Computed values

[r2SCAN+rVV10] surface obtained from bare rutile TiO2(110) by removing 2.6 O per nm² and incorporating 2 Br for every O lost, 1.15 nm² cell (remark: a rebuilt layer, which a real surface needn't reach; sensitive to the slab's thickness): mean Bader charge before the modification (surface Ti bonded to 1 Br of the added atoms) = 2.33 e, mean Bader charge after the modification (surface Ti bonded to 1 Br of the added atoms) = 2.27 e, mean length of the intact back bonds to O before the modification (surface Ti bonded to 1 Br of the added atoms) = 1.973 Å, mean length of the intact back bonds to O after the modification (surface Ti bonded to 1 Br of the added atoms) = 1.968 Å
[HSE06 (partly with r2SCAN force constants) + T-matrix and Boltzmann transport] MgO (magnesium oxide) in Fm-3m, #225, Mg-site Sb (Sb_Mg), charge +1, no free-carrier scattering, 1e20 defects/cm³ (remark: the same calculation in r2SCAN missed its lab check on dopants that give free carriers; the defect's scattering is probably a little low): lattice thermal conductivity at 300 K (free paths limited by boundaries to 20 nm) = 15.2 W/(m K), lattice thermal conductivity at 300 K (free paths limited by boundaries to 100 nm) = 22.1 W/(m K), lattice thermal conductivity at 300 K (free paths limited by boundaries to 1000 nm) = 28.8 W/(m K)
[B2GP-PLYP-D3(BJ)//ωB97X-D3(BJ)] gas-phase dissociative electron attachment e⁻ + HfCl(OMe)3 → Hf(OMe)3⁻ + Cl (remark: not checked against measurements): thermochemical threshold energy at 0 K = 5.07 eV
[r2SCAN+rVV10] SiMe3(NHSiMe3) adsorbed on bare α-Al2O3(0001), coverage 0.73 per nm², intact: shortest bond from adsorbate N to surface Al = 2.04 Å, largest change in Si-N bond length on adsorption = 0.111 Å, largest change in Si-C bond length on adsorption = -0.023 Å, largest change in N-H bond length on adsorption = 0.018 Å
[r2SCAN+rVV10] wz-Al0.67Sc0.33N alloyed with P at an anion fraction of 8.33%, stress-free, one quasi-random Al32Sc16P4N44 cell: mean Bader charge of Al = 2.48 e, mean Bader charge of Sc = 1.87 e, mean Bader charge of N = -2.29 e, mean Bader charge of P = -2.06 e
[r2SCAN+rVV10] pristine RuAl (110) facet, Cl atom (bonded to W, and to Al and Ru of the surface) of intact adsorbed WOCl4, coverage 1.00 per nm² (remark: at best metastable, as a reacted form is lower): bond length Cl-W = 2.68 Å, bond length Cl-Al (to the surface) = 2.50 Å, bond length Cl-Ru (to the surface) = 2.54 Å, height above the adsorbate-free surface's top heavy atom = 2.2 Å
[HSE06 on r2SCAN+rVV10 geometries] Ti:ZrO2 in the antipolar Pbca phase, 6.25 cation% Ti, clamped to the polar phase's (001) plane at 0% biaxial strain, in its own lowest orientation, one quasi-random Zr30Ti2O64 cell (remark: not checked against measurements): calculated band gap (counting any defect levels) = 4.7 eV
[HSE06 hybrid DFT] diamond cubic Si in Fd-3m, B on Si's site next to interstitial Cr, charge +1, spin 2, about Cs symmetry, nucleus: Cr with 1 B at 2.23 Å and 9 Si at 2.47 to 2.82 Å, part of the defect and with the most spin: net spin on the atom (in its Voronoi cell) = 3.465 electrons, net s spin on the atom (in its PAW sphere) = 0.031 electrons, net p spin on the atom (in its PAW sphere) = 0.038 electrons, net d spin on the atom (in its PAW sphere) = 3.269 electrons
[a collision-limit estimate on r2SCAN-D4//PBE0-D3(BJ)] the gas-phase reaction ScCp2(iBu) → ScCp2 + iBu (remark: not checked against measurements): log10 of an upper bound on the high-pressure rate constant in s⁻¹ (200 °C) = -4.5, log10 of an upper bound on the high-pressure rate constant in s⁻¹ (300 °C) = 0.0, log10 of an upper bound on the high-pressure rate constant in s⁻¹ (400 °C) = 3.1
[DFT (PBEsol)] Cu (copper) in Fm-3m, #225, step running along the [001] direction on the (110) facet, unreconstructed, one layer high, from the vicinal (650) surface with terraces 13.9 Å wide, for the Cu atom with 9 neighbours within 3.03 Å: outward displacement from the bulk site (normal to the vicinal surface) = -0.01 Å, mean change in its bond lengths from the bulk = -0.7 %, centre of its occupied d states (relative to the Fermi level) = -2.58 eV
[PBE0-D3(BJ)//ωB97X-D3(BJ)] gas-phase dissociation RuEt(CO) → Ru(CO) + C2H5 (remark: not checked against measurements): bond dissociation energy at 0 K = 2.38 eV
[DFT (PBEsol)] amorphous SiO2 with 4.1 OH per nm², band of the O-H stretch of hydrogen-bonded OH bonded to Hf and Si (one mode per cell) at the reacting site after the step O-H* + HfCl4 → O-HfCl3* + HCl, 1.5 nm² cell (remark: not checked against measurements; one small patch, and a learned potential made the glass; the product may have lower forms; rough, from few k-points): infrared intensity (per cell, summed over both in-plane directions) = 1500 km/mol